First-principles data

Task: estimate the mBEEF result for a 2D form of Sn<sub>2</sub>PtS<sub>6</sub> (#12) (2 ML).
Answer: electron affinity 4.98 eV

Q: What does r²SCAN give for the (11-20) surface of CsHgBiF6 (P312) (6.2 Å film)?
A: The electron affinity is 2.96 eV.

Q: What does BLYP give for Sr<sub>3</sub>V<sub>2</sub>O<sub>8</sub>(100) surface (#5) (8.7 Å thick film)?
A: The electron affinity is 2.16 eV.

Q: What does HSE06+D3 give for a 2D form of Ga<sub>2</sub>Se<sub>5</sub> (#12) (1L)?
A: The electron affinity is 3.65 eV.

Task: estimate the rev-vdW-DF2 result for Ba<sub>6</sub>PtS<sub>5</sub>(010) surface (#12) (6.7 Å thick film).
Answer: electron affinity 2.88 eV

Task: estimate the LDA result for Br-site Se (SeBr) in a sheet of ScBr<sub>3</sub> (16.7% Se doping) (remark: doubtful).
Answer: electron affinity 6.59 eV

Task: estimate the HSE06+D3 result for a 2D form of ordered GaSe<sub>0.25</sub>S<sub>0.75</sub> (#12) (1L).
Answer: electron affinity 3.35 eV

Task: estimate the HSE06 result for the (100) surface of BiSO (I4/mmm) (3.9 Å film).
Answer: electron affinity 3.17 eV

Q: What does r²SCAN+rVV10 give for a sheet of InGa2Te3 (Cm) (2 layers)?
A: The electron affinity is 3.64 eV.

Q: What does rev-vdW-DF2 give for a 2D form of Pb<sub>2</sub>CdI<sub>6</sub> (#162) (1L)?
A: The electron affinity is 4.01 eV.

Q: What does HSE12s give for CaBi<sub>2</sub>O<sub>4</sub>(010) surface (#43) (8.9 Å thick film)?
A: The electron affinity is 2.25 eV.

Task: estimate the HISS result for ordered In<sub>0.5</sub>Ga<sub>0.5</sub>F<sub>3</sub>(11-20) surface (#148) (7.8 Å thick film).
Answer: electron affinity 5.29 eV